DFT results

- TaNb3S6 (tantalum niobium sulfide) (P6322, No. 182): r²SCAN mean Bader basin volume (Ta) 14.0 Å³, mean Bader basin volume (Nb) 13.4 Å³, mean Bader basin volume (S) 21.5 Å³
- Zr2Rh3Pt3 intermetallic (Pmmm, No. 47): r²SCAN absorption of a small sphere in water (400 to 700 nm) 7.4 μm²/μm³, absorption of a small sphere in water (700 to 1350 nm) 4.8 μm²/μm³